[HISS] N-doped amorphous In-Ga-O (one N_O, In:Ga = 2:1), O site with Ga–O = 1.85 Å and In–O = 2.07, 2.11 Å before defect formation (remark: a learned potential made the glass; not checked against measurements, and a related check on crystals missed; one site in one model; may include the glass's own relaxation): transition level below conduction band (+1/-1) = 1.31 eV, transition level above valence band (+1/-1) = 2.16 eV
[ωB97M-V//ωB97X-D3(BJ)] the gas-phase ion-pair formation e⁻ + Nb(NtBu)(NEt2)3 → Nb(NtBu)(NEt2)2⁻ + NEt2⁺ (rearranged) + e⁻ (remark: not checked against measurements): thermochemical threshold energy at 0 K = 8.16 eV
[rev-vdW-DF2] the reaction HN(CH3)2* → N(CH3)2* + H* on Si-terminated HfSi(210) (axes b < c < a) (remark: this method missed its lab check): activation barrier from the adsorbed reactant = 1.10 eV, energy of the transition state relative to the gas-phase reactant = -0.44 eV
[rev-vdW-DF2] HCl on an otherwise clean Al(111) surface, molecular adsorption, coverage 0.91 nm⁻² (remark: the same calculation in r2SCAN+rVV10 missed its lab check; at best metastable, as a reacted form is lower in r2SCAN+rVV10): adsorption energy (negative if bound) = -0.19 eV